DFT-r2SCAN gives arsenic at the silicon position next to aluminum at the silicon position in low quartz (silica) (total spin moment of 1 μB in the +1 charge state and 0 μB in the 0 charge state) (remark: from an extrapolated curve; such values missed their lab check) a Franck–Condon energy EFC in final charge state +1, from the ground-state geometry of initial charge state 0 of 0.54 eV and an electron–phonon coupling strength (Huang–Rhys factor) in charge state +1, from the geometry of charge state 0 of 9.1. DD-r²SCAN gives interstitial Zr in monoclinic ZrO2 in P21/c (net spin 1 μB at charge +3 and 0 μB at charge +2) (remark: such values missed their lab check) a Franck–Condon energy EFC in final charge state +3, from the ground-state geometry of initial charge state +2 of 0.84 eV, an electron–phonon coupling strength (Huang–Rhys factor) in charge state +3, from the geometry of charge state +2 of 20, a ħΩ (charge +3, +3/+2 configuration coordinate) of 33 meV, a Franck–Condon energy EFC in final charge state +2, from the ground-state geometry of initial charge state +3 of 0.72 eV, an electron–phonon coupling strength (Huang–Rhys factor) in charge state +2, from the geometry of charge state +3 of 19 and a ħΩ (charge +2, +3/+2 configuration coordinate) of 29 meV.